DFT results

Calculations on Ir(cod)Cp adsorbed on Ir(111) precovered with 1.2 (Cp) per nm² (1.61 nm² cell, cod: 1,5-cyclooctadiene) with rev-vdW-DF2 (remark: this method missed its lab check on clean surfaces) yield a formation energy (against Ir(cod)Cp(g)) of -1.05 eV.
Calculations on CH2NH2 on Al-terminated Ni2Al3(10-11) with optB88-vdW//rev-vdW-DF2 (remark: the same calculation in rev-vdW-DF2 missed its lab check) yield a formation energy (against CH4(g), NH3(g) and H2(g)) of -0.37 eV.
Calculations on Ru(PF3)2 adsorbed on CsCl-type RuSi(110), Ru/Si termination, P precoverage 6.2 nm⁻² (simulation cell of 0.97 nm² in the surface plane) with optB88-vdW//rev-vdW-DF2 (remark: the same calculation in rev-vdW-DF2 missed its lab check on clean surfaces; the surface itself rearranges; the layer rearranges into a higher form than its reference, and a lower one may exist) yield a formation energy (against Ru(s), HF(g), PH3(g) and H2(g)) of -5.04 eV and a change in adsorption energy from the clean surface (positive if weaker) of -0.20 eV.
Calculations on near-interfacial Si-site C in the SiO2/4H-SiC(11-20) system (2.1 Å into the amorphous SiO2 from interface 2, at a site bonded to 4 O, Fermi level at the VBM of 4H-SiC, against graphite and Si) with r²SCAN (remark: one site in one model; not checked against measurements) yield a formation energy (charge +1) of 6.79 eV and a formation energy (charge 0) of 7.49 eV.